First-principles data

r2SCAN+rVV10 predicts that MgNi2Sb (Fm-3m) has a shear modulus of 49 GPa and a Young's modulus of elasticity of 131 GPa.

r2SCAN meta-GGA predicts that Ca₂NiAlO₅ (Ima2) has a shear modulus of 67 GPa and a Young's modulus of elasticity of 174 GPa.

r2SCAN meta-GGA predicts that CaAg₄Al₈ (I4/mmm) has a shear modulus of 51 GPa and a Young's modulus of elasticity of 129 GPa.

r2SCAN+U gives Sr₂FeAlO₆ (Fm-3m) a shear modulus of 113 GPa and a Young's modulus of elasticity of 276 GPa.

r2SCAN meta-GGA predicts that MgAu₃ (P6₃/mmc) has a shear modulus of 31 GPa and a Young's modulus of elasticity of 85 GPa.

r2SCAN+U gives Sr₂Ni(SeO₃)₃ (P-1) a shear modulus of 25 GPa and a Young's modulus of elasticity of 64 GPa.

r2SCAN meta-GGA gives Y₃Au₄Ga₇ (Immm) a shear modulus of 41 GPa and a Young's modulus of elasticity of 107 GPa.

r2SCAN meta-GGA predicts that Ag₂MgSiSeS₃ (Cm) has a shear modulus of 17 GPa and a Young's modulus of elasticity of 47 GPa.